Simulation summary

A Si-on-Ge substitution in CoHfGe [P4/nmm] (on 1 of 8 sublattice sites) was studied in r²SCAN, where its lattice parameter a equals 3.776 Å, its c-axis length equals 6.351 Å, its mean dopant-site bond length (CN = 4) equals 2.321 Å and its lattice volume change on a per-atom basis equals -0.602 %.
Within HSE, HgMgS2 [Cm] is found to have a lattice parameter a of 4.113 Å, a b of 7.045 Å and a c-axis length of 7.101 Å.